Simulation summary

| Formula | System | Functional | Remark | Zirconium-91 principal hyperfine coupling (smallest in magnitude) [MHz] | Intermediate-magnitude principal value of the ⁹¹Zr hyperfine tensor [MHz] | ⁹¹Zr hyperfine interaction tensor eigenvalue of greatest magnitude [MHz] |
|---|---|---|---|---|---|---|
| m-ZrO$_{2}$ | substitutional Os impurity at the Zr site, charge +2, spin 1, about C1 symmetry, nucleus: Zr with 7 O at 2.04 to 2.27 Å, 3.46 Å from the atom with the most spin | HSE06 hybrid DFT | hardly checked against measurements for such a metal; the isotropic part is numerically unsure by about 3 MHz; the isotropic part lacks core polarization | -5.15 | -5.61 | -8.40 |